DFT results

S_Al substitutional defect at the coincidence interface between NiAl(110) and O-terminated SiO2(0001) (α-quartz), Al-site substitutional solute 1.6 Å off the interface plane, 1 solute per 1.74 nm², 15:8 surface-cell ratio, 30° in-plane rotation, SiO2 under 2.9% and 0.8% strain; r2SCAN (remark: not checked against measurements; an idealized interface, with no sites tried inside the SiO2; the partner has distorted; a lower, rearranged form isn't counted); E_seg relative to a substitutional site in bulk NiAl (negative if bound): -2.21 eV
Ru substituting for Ni at the Σ5 (310)[001] symmetric tilt grain boundary in NiAl with the CsCl structure, Ni substitutional site, 1.2 Å off the boundary plane, 1 solute/0.78 nm²; r2SCAN (remark: not checked against measurements); E_seg relative to a substitutional site in bulk NiAl (negative if bound): 0.28 eV
Al occupying Ni sites at the coincidence-lattice interface of NiAl(110) against Ta-terminated TaN(0001) (WC structure), interface area per antisite atom 1.51 nm², commensurate at 13:20 surface cells, 16.1° twist, TaN strains 1.5% / -0.6%; RPBE (remark: not checked against measurements; an idealized interface, with no sites tried inside the TaN); E_seg at the most stable segregation site, relative to a substitutional site in bulk NiAl (negative if bound): -0.94 eV